Task: estimate the DFT (PBEsol) result for chlorine substituted for silicon at the Σ11 (113)[1-10] symmetrical tilt grain boundary in fluorite-structured NiSi₂ (Γ = 1/0.72 atoms/nm²) (remark: not checked against measurements).
Answer: impurity segregation energy at the most favourable site with respect to a substitutional lattice site in bulk NiSi₂ (negative = exothermic) -1.69 eV

Q: What does RPBE give for Ni_6 cluster on the bare (0001) surface of θ-TaN with Ta as the outermost layer (best structure from the search, no reaction with the substrate) (remark: the same calculation in r2SCAN+rVV10 missed its lab check)?
A: The cluster binding energy per atom vs. separated adatoms on the surface (positive = bound) is 0.05 eV, the energy cost of splitting off one atom as an isolated adatom is 0.26 eV, the E_f/atom, referenced to the bulk metal is -0.48 eV, the per-atom atomization energy of the supported cluster, to free atoms and the bare surface is 4.61 eV, the E_4 + E_2 − E_N (adsorbed clusters, N the total number of atoms) is 0.44 eV and the E_3 + E_3 − E_N (adsorbed clusters, N the total number of atoms) is 0.38 eV.

Task: estimate the r2SCAN+rVV10 result for GaCl₃ on clean Co(0001) (molecular adsorption, coverage 1.19 nm⁻²) (remark: this method missed its lab check; counts from the monomer, though the vapour can be largely dimers; at best metastable, as a reacted form is lower in r2SCAN+rVV10).
Answer: adsorbate binding energy E_b (more negative = stronger binding) -2.13 eV

Q: What does rev-vdW-DF2 give for an adsorbed C atom on IrSi(011) with Si termination (axes b < a < c, 1.3 C atoms/nm², most stable site)?
A: The lowest of the three vibrational frequencies of C (host atoms fixed) is 294 cm^-1, the frequency ν of the second stiffest of the three localized C modes with the host held fixed is 498 cm^-1 and the highest of three vibrational eigenfrequencies with only the C atom free to move is 769 cm^-1.